Simulation summary

Formula; Symmetry; Case; Theory; Remark; Result
Cd3 Hg3 S4 Se2; Cm; uniaxial strain ε = +0.8% along [100]; Stillinger-Weber (force field); -; "strain-induced change in total energy 0.408 meV/atom; uniaxial stress (tension positive) 0.629 GPa"
Zr3HfSe8; P-4m2; -; GGA-PBE; doubtful: it includes the strain energy of another functional's geometry; enthalpy of formation -1.1 eV atom⁻¹
RuNi3Ge4; Pm; +2.4% uniaxial strain along [001]; GGA-PBEsol; -; "near-Fermi-level density of states (DOS, window half-width ≈ 0.2 eV) 0.285 states/eV per atom; strain-induced change in total energy 3.743 meV/atom; uniaxial stress (tension positive) 3.815 GPa"
N3 Ta1 Zr2; I4/mmm; +4.5% strain along [100], no Poisson relaxation; GGA-PBEsol; doubtful; strain-induced change in total energy 30.41 meV/atom
PtCrSTe; R3m; -; vdW-DF-cx; -; net magnetic moment μ 0.6 μ_B/atom
W3PtSi5; Imm2; on the lattice of W3GeSi5; GGA-PBEsol; -; near-Fermi-level density of states (DOS, window half-width ≈ 0.2 eV) 0.570 states/eV per atom
Nb1 O4 V1; Cmmm; +1% (100) biaxial strain; GGA-PBE; -; net magnetic moment μ 0.3 μ_B/atom
Ru2 Ta1; Fd-3m; -; WC; -; near-Fermi-level density of states (DOS, window half-width ≈ 0.2 eV) 1.224 states/eV per atom